DFT results

Compound  System  Method  Remark  ε(+1/0) − E_VBM, a-HfO2 [eV]  CTL (+1/0) depth below the a-HfO2 CBM [eV]
interstitial O near the interface of amorphous HfO2 on amorphous InGaZn4O7  0.1 Å into the amorphous InGaZn4O7 from interface 2, bonded to 2 O at charge +2, bonded to 1 Ga + 1 Hf + 1 Zn at charge -2  HSE06 hybrid DFT  one site in one model; the glass itself may hold the carrier; this method missed its lab check  1.74  3.81